an As vacancy near the interface of pseudomorphic In0.5Al0.5As on In0.5Ga0.5As(001), 0.7 Å into the In0.5Ga0.5As from interface 1, at a site bonded to 1 Al + 1 Ga + 2 In
functional: TASK
remark: one site in one model; one charge is only metastable; the same calculation in HSE06 missed its lab check
thermodynamic charge transition level ε(+3/+2) referenced to the In0.5Ga0.5As valence band maximum: -0.28 eV
thermodynamic charge transition level ε(+3/+1) referenced to the In0.5Ga0.5As valence band maximum: -0.54 eV
thermodynamic charge transition level ε(+2/+1) referenced to the In0.5Ga0.5As valence band maximum: -0.80 eV
thermodynamic charge transition level ε(-1/-2) referenced to the In0.5Ga0.5As valence band maximum: 1.17 eV